Computed values

With GW (G₀W₀@HSE06), we obtain for HgGeSe (P3m1) a theoretical band-gap energy of 0.8 eV. With HSE, we obtain for HgCd2F6 (P42/mnm) a theoretical direct gap E_g^dir of 3.77 eV, a theoretical energy gap including spin-orbit interaction of 3.67 eV and a theoretical spin-orbit-corrected direct band-gap energy of 3.67 eV. Calculations on monoclinic NaInP2O7 (C2, monoclinic) with r2SCAN with spin–orbit coupling yield a r2SCAN-calculated gap including spin-orbit effects of 4.68 eV. Calculations on Pb2BiVO6 (P21/c) with r2SCAN+rVV10 yield an average Bader volume of Pb of 22.1 Å^3, an average Bader volume of Bi of 19.2 Å^3, an average Bader volume of V of 7.5 Å^3 and an average Bader volume of O of 14.9 Å^3. With r2SCAN+rVV10, we obtain for rhombohedral Ti3TaS8 (R-3m, rhombohedral) an interband ε_2 at 3 eV of 3.3 and an interband ε_2 at 5 eV of 8.7. Calculations on orthorhombic EuTmCuS3 (Cmcm, orthorhombic) with r²SCAN (remark: elastically unstable) yield an elastic tensor component C44 of -4.8 GPa, an elastic tensor component C55 of 41.4 GPa and an elastic tensor component C66 of 52.8 GPa. Calculations on orthorhombic PtCuAu (Cmcm, orthorhombic) with r²SCAN yield a nearest-neighbour Pt–Cu distance of 2.65 angstrom and a nearest-neighbour Cu–Au distance of 2.74 angstrom. With r²SCAN, we obtain for tetragonal NaPdH2 (P4/mmm, tetragonal) a small-sphere absorption in water over the 400–700 nm range of 48 μm²/μm³ and a small-sphere absorption in water over the 700–1350 nm range of 8.6 μm²/μm³.